r2SCAN molecular dynamics gives the recoil ejection of W from the surface of H/W(110) at a coverage of 10.6 atoms/nm² (kick along the outward normal to the W atom, which has 10 W-W and 3 W-H bonds to the surface and lies 1.06 Å below the highest atom, 0.85 nm² cell at 0 K, one trajectory after a recoil of 11.64 eV) a m(W) within the atomic spheres at t = 16.19 fs of 0.00 Bohr magnetons, a m(W) within the atomic spheres at t = 31.59 fs of 1.51 Bohr magnetons, a m(W) within the atomic spheres at t = 48.81 fs of 2.19 Bohr magnetons, a m(W) within the atomic spheres at t = 70.35 fs of 2.71 Bohr magnetons, a m(W) within the atomic spheres at t = 94.55 fs of 3.87 Bohr magnetons and a m(W) within the atomic spheres at t = 125.14 fs of 4.17 Bohr magnetons.